DFT results

amorphous InGaZnO4 with a low mass density of 4.75 g cm⁻³, O atom (bonded to 2 In and 2 Zn at 1.92 to 2.46 Å), melt-quench model no. 2, without defects; HSE06 on r2SCAN geometries (remark: such values missed their lab check; a learned potential made the glass); electric quadrupole coupling constant C_Q of the O-17 nucleus 3.82 MHz